compound; symmetry; system; functional; remark; result
cyclo[C(CH)CCHCHCH] adsorbed on Si-terminated PtSi(011) (axes b < a < c); -; -; optB88-vdW//rev-vdW-DF2; the same calculation in rev-vdW-DF2 missed its lab check; formation energy w.r.t. CH4(g) + H2(g) 6.54 eV
amorphous-state HfF4; -; reaction Hf(hfac)4* → Hf vacancy + Hf(hfac)4(g) at a top Hf atom (originally bonded to 6 F), 1.39 nm² supercell; RPBE//r2SCAN+rVV10; "not checked against measurements; a state may be metastable; crowded by its periodic images; one site of one small amorphous model"; etch product desorption energy -2.51 eV
reaction Nb(CH3O)* + H* → Nb* + CH3OH* on Si-terminated NbSi2(10-12); -; -; harmonic transition-state theory on rev-vdW-DF2; "this method missed its lab check on barriers; a much lower path may exist"; "200 °C forward rate constant per site at unit coverages, log10(k/s⁻¹) -13.1; 300 °C forward rate constant per site at unit coverages, log10(k/s⁻¹) -8.7; 400 °C forward rate constant per site at unit coverages, log10(k/s⁻¹) -5.6"
CsCl-type ZrZn; -; -; r2SCAN+rVV10//rev-vdW-DF2; not checked against measurements; formation enthalpy at 298 K including harmonic vibrational contributions -0.336 eV per atom
amorphous In-Ga oxide (In:Ga = 1:1); -; "O atom (bonded to 2 In and 1 Ga; to 3 In and 1 Ga without the defect; 3.62 Å from the defect) at interstitial H (charge +1; as a hydroxyl; nearest metals Ga at 2.4 Å, In at 2.7 Å, In at 2.8 Å, Ga at 3.1 Å and Ga at 3.3 Å)"; HSE06 on r2SCAN geometries; "such values missed their lab check; a learned potential made the glass"; ¹⁷O C_Q 5.12 MHz
a-Al2O3 with a surface OH coverage of 7.2 per nm²; -; "reaction O-H* + Hf(NMe2)4 → O-Hf(NMe2)3* + HNMe2 (Hf(NMe2)4 = tetrakis(dimethylamido)hafnium) at a full inhibitor layer of bis(dimethylamino)dimethylsilane (bound by SiMe2(NMe2)2 + H* → SiC4H12N* + C2H7N; 1.8 per nm²), less one molecule per cell,, 1.11 nm² supercell, gas pressure 10 Pa"; transition-state theory on rev-vdW-DF2//r2SCAN+rVV10; "not checked against measurements; one patch of a glass that a learned potential made; other bonds change too; the slab has a lower form; with estimated vibrations"; "log10 of the backward rate constant (s⁻¹) at 250 °C -2.9; activation energy from the local Arrhenius slope for gaseous product desorption at 250 °C 1.40 eV; log10 of the first-order rate constant for desorption of the gaseous product in s⁻¹ at 250 °C 3.3"
bare bixbyite Y2O3(111); -; "O atom (in ClMoO2; bonded to Mo) of reacted MoO2Cl2 (split into ClMoO2 (on O and Y) and Cl (on Y)), coverage 0.52 per nm²"; r2SCAN+rVV10; other products may be lower; "O–Mo bond length 1.68 Å; height along the surface normal, measured from the adsorbate-free slab's topmost heavy atom 2.4 Å"
bare monoclinic ZrO2(-111); -; "surface Zr atom (bonded to 6 O, and to F of the adsorbate; 1.3 Å below the adsorbate-free surface's top heavy atom; one of 2 alike) beside reacted SiF4 (split into F3Si (on O and Zr) and F (on Zr)), coverage 0.75 per nm²"; PBEsol ΔSCF on r2SCAN+rVV10 geometries; "its lab check passed, but had no case like this; its calibration, in a metal, may not carry over; other products may be lower; less sure for a transition metal in a compound"; Zr 3d5/2 XPS binding energy referred to the vacuum level of the surface before adsorption and calibrated to a single measured peak 186.55 eV
tantalum nitride (TaN); No. 187; migration of the W interstitial; RPBE on r2SCAN geometries; not checked against measurements; "migration energy in the (001) plane 1.87 eV; upper bound on the 3D migration barrier 2.85 eV; dissolution energy of W at the rate-limiting saddle point (reference: bulk tungsten) 15.37 eV"
gaseous SiH2(NMe2); -; name: (dimethylamido)dihydridosilicon; binary-encounter-Bethe (BEB) theory on Hartree-Fock orbitals with an ωB97M-V threshold; not checked against measurements; "peak total electron-impact ionisation cross-section 11.8 Å²; E(σ_max) for electron-impact ionization 70 eV"
the gas-phase dissociative ionization e⁻ + TiCl3(OCH2CF3) → TiCl3⁺ + OCH2CF3 + 2 e⁻; -; -; PBE0-D3(BJ)//ωB97X-D3(BJ); not checked against measurements; thermochemical threshold E_th(0 K) 12.82 eV
gaseous SiH2(OMe); -; name: dihydrido(methoxo)silicon; binary-encounter-Bethe (BEB) theory on Hartree-Fock orbitals with an ωB97M-V threshold; not checked against measurements; "peak total electron-impact ionisation cross-section 8.08 Å²; E(σ_max) for electron-impact ionization 74 eV"
glassy InGaZnO4; -; "Zn atom (bonded to 5 O; 2.84 Å from the defect) at interstitial H (charge -1; as H on metal; nearest metals Zn at 1.6 Å, In at 2.1 Å, Zn at 2.8 Å, In at 3.0 Å and Ga at 3.3 Å)"; HSE06 on r2SCAN geometries; "such values missed their lab check; a learned potential made the glass; usually not the lowest form at this charge"; C_Q(⁶⁷Zn) 21.0 MHz
a-HfO2 with a surface OH coverage of 6.7 per nm²; -; "reaction O-H* + HfCp2Cl2 → O-Hf(C5H5)2Cl* + HCl (HfCp2Cl2 = dichlorobis(cyclopentadienyl)hafnium) at a full inhibitor layer of butanethiol (bound by BuSH + OH* → C4H9S* + H2O; 3.3 per nm²), less one molecule per cell,, surface cell area 1.19 nm²"; optB88-vdW//r2SCAN+rVV10; "not checked against measurements; from a constrained structure, not a true saddle; one patch of a glass that a learned potential made"; "apparent activation energy relative to the separated reactants -0.91 eV; activation barrier relative to the adsorbed state 0.16 eV; inhibitor-induced shift in transition-state energy (inhibited minus uninhibited surface, each at its best site) -0.23 eV"
zinc blende GeSi; -; Si-site Mg, modeled as ordered, q = -2 defects at 1E20/cm³, no phonon scattering by electrons or holes; PBEsol (partly with r2SCAN force constants) + T-matrix and Boltzmann transport; "the same calculation in r2SCAN missed its lab check on dopants that give free carriers; the change in the bonds probably reaches beyond the atoms calculated; the real, disordered material conducts heat much less well"; "average inverse relaxation time for phonon-defect scattering at 0.5 THz (force-constant change ΔK only) 0.050 ns⁻¹; average inverse relaxation time for phonon-defect scattering at 1 THz (force-constant change ΔK only) 0.97 ns⁻¹; average inverse relaxation time for phonon-defect scattering at 1.5 THz (force-constant change ΔK only) 10 ns⁻¹; average inverse relaxation time for phonon-defect scattering at 2 THz (force-constant change ΔK only) 180 ns⁻¹; average inverse relaxation time for phonon-defect scattering at 3 THz (force-constant change ΔK only) 91 ns⁻¹; average inverse relaxation time for phonon-defect scattering at 4 THz (force-constant change ΔK only) 73 ns⁻¹"
amorphous Ga-Zn oxide (Ga:Zn = 2:1); -; Ga atom (bonded to 5 O at 1.86 to 2.20 Å), defect-free, quenched sample 1; HSE06 on r2SCAN geometries; "such values missed their lab check; a learned potential made the glass"; gallium-71 quadrupolar coupling C_Q -24.5 MHz
adlayer of Me-amd on Al-terminated RuAl(100); -; 1.07 nm² cell, Me-amd: N,N'-dimethylacetamidinate; r2SCAN+rVV10//rev-vdW-DF2; not checked against measurements; "adsorbate formation energy, averaged over all adsorbates at 0.9/nm², with respect to CH4(g), NH3(g) and H2(g) 2.67 eV; adsorbate formation energy, averaged over all adsorbates at 1.9/nm², with respect to CH4(g), NH3(g) and H2(g) 2.64 eV; adsorbate formation energy, averaged over all adsorbates at 2.8/nm², with respect to CH4(g), NH3(g) and H2(g) 2.69 eV; adsorbate formation energy, averaged over all adsorbates at 3.7/nm², with respect to CH4(g), NH3(g) and H2(g) 2.93 eV"
bond scission in CCHCHCHC* to give CHCHCHC* and a carbon adatom on Ru(0001) with a pre-existing oxygen adlayer of 9.8 atoms per nm²; -; supercell area of 1.02 nm²; rev-vdW-DF2; the barrier may be too low, as DFT didn't follow the whole path; "d_TS(C–C) of the breaking bond 2.42 Å; imaginary frequency of the transition state (magnitude, rigid slab) 162 cm^-1; net charge on the adsorbate at the saddle point (Bader partitioning) -0.84 e; ΔE_ZPE‡ for the forward reaction -0.05 eV"
wurtzite Al0.75Sc0.25N with In on 16.7% of the cation sites; -; stress-free, one quasi-random Al28Sc12In8N48 cell, lowest unconstrained path found for polarization reversal in 48 formula units; HSE06 on r2SCAN+rVV10 geometries; -; computed band gap (at the transition state) 3.7 eV
SiH3OC(CH3)(CHC(CH3)(O)) adsorbed on Ir(111); -; -; detailed balance with unit sticking on optB88-vdW//rev-vdW-DF2; "the same calculation in rev-vdW-DF2 missed its lab check on binding energies; a lower, chelated state may have been missed"; "log10 of the desorption rate constant in s⁻¹ at 200 °C 2.5; log10 of the desorption rate constant in s⁻¹ at 300 °C 5.3; log10 of the desorption rate constant in s⁻¹ at 400 °C 7.2"
3C-silicon carbide; No. 216; Si-site Na, neutral defect with 3 unpaired electrons, concentration 1 × 10²⁰ cm⁻³; r2SCAN + T-matrix and Boltzmann transport; "this method missed its lab check; leaves out scattering by the defect's spin or reorientation; the change in the bonds probably reaches beyond the atoms calculated"; "defect contribution to the mean phonon scattering rate at 2 THz 0.53 ns⁻¹; defect contribution to the mean phonon scattering rate at 3 THz 3.5 ns⁻¹; defect contribution to the mean phonon scattering rate at 4 THz 22 ns⁻¹; defect contribution to the mean phonon scattering rate at 6 THz 200 ns⁻¹; defect contribution to the mean phonon scattering rate at 8 THz 120 ns⁻¹; defect contribution to the mean phonon scattering rate at 12 THz 100 ns⁻¹"
indium zinc oxide (amorphous, 1 In per 1 Zn); -; "O atom (of a hydroxyl; neighbours Zn at 2.01 Å (which has 4 O), In at 2.15 Å (5 O), In at 2.23 Å (7 O); H at 0.997 Å; 1.0 Å from the defect) at interstitial H (charge -1; as a hydroxyl; nearest metals Zn at 2.4 Å, Zn at 2.5 Å, In at 2.5 Å, In at 2.6 Å and In at 2.7 Å)"; HSE06 ΔSCF on r2SCAN geometries; "a learned potential made the glass; it may ionize in a larger cell; metals trap two of the electrons, and in HSE06 such forms are almost never as stable as charge +1; includes a lasting rearrangement of the glass; without the cell's charged background, about 0.2 eV higher per unit of positive charge"; O 1s core-level binding energy shift relative to the O average in the defect-free film 1.24 eV
one Ru atom on a free-standing GaS monolayer missing one S atom from its upper face; -; -; HSE06+rVV10 on r2SCAN+rVV10 geometries; "not checked against measurements; the highest hop lies on one face, not in the crossing; leaving the opening costs more"; out-of-plane migration barrier through the layer, starting at the deepest site 5.35 eV
Al adatom on freestanding 1H-MoS2 (monolayer, ε = 6% biaxial tension) with one S vacancy on each side, nearest to each other; -; -; rev-vdW-DF2 on r2SCAN+rVV10 geometries; the same calculation in r2SCAN+rVV10 missed its lab check; "binding energy at the most stable site, relative to the free atom (positive = bound) 4.03 eV; penetration transition-state energy vs. free atom -2.88 eV; energy relative to an adatom on the pristine sheet at its deepest site -1.72 eV; energy relative to an adatom on the pristine sheet at the transition state for passing through -0.57 eV"